{"compound": "InGa2N3", "space_group": "Imm2", "system": "under 2.5 GPa pressure", "method": "SCAN0", "computed minimum direct band gap [eV]": 2.832}
{"compound": "Zr2TiSiO8", "space_group": "C222", "method": "evGW0@r²SCAN", "computed minimum direct band gap [eV]": 5.029}
{"compound": "SrPdO3", "space_group": "P6322", "method": "B3PW91", "computed minimum direct band gap [eV]": 3.944}
{"compound": "Au2AlGaS4", "space_group": "I-4", "method": "GGA-PBEsol", "computed minimum direct band gap [eV]": 0.302}
{"compound": "Sc4Se3STe2", "space_group": "C2", "system": "+2% biaxial strain in (010), no Poisson relaxation", "method": "GGA-PBEsol", "computed minimum direct band gap [eV]": 0.885}
{"compound": "NaGaSTe", "space_group": "Cc", "method": "PBEsol+D3(BJ)", "computed minimum direct band gap [eV]": 2.058}
{"compound": "MgZnCd5Te7", "space_group": "Cm", "system": "at 2 GPa", "method": "HSE", "computed minimum direct band gap [eV]": 1.930}
{"compound": "Al3B2Sb5", "space_group": "R3m", "method": "PBE0+SOC", "computed minimum direct band gap [eV]": 0.702}
{"compound": "CsAgMgTe2", "space_group": "I-4m2", "system": "-1.5% [100] uniaxial strain", "method": "HSE", "computed minimum direct band gap [eV]": 2.431}
{"compound": "NaAgGa2S2Te2", "space_group": "C2", "system": "constrained to the NaAgAl2S2Te2 lattice", "method": "HSE", "computed minimum direct band gap [eV]": 2.267}
{"compound": "Sc3CuO6", "space_group": "P-1", "system": "biaxially strained by -1.5% in the (010) plane", "method": "r²SCAN", "computed minimum direct band gap [eV]": 1.194}
{"compound": "ordered SnS1.5Se0.5", "space_group": "P-1", "system": "biaxially strained by +0.8% in the (100) plane", "method": "HSE06+D3(BJ)", "computed minimum direct band gap [eV]": 1.499, "energy difference ΔE with respect to the unstrained lattice [meV per atom]": 1.443, "average in-plane stress (tensile positive) [GPa]": 1.244}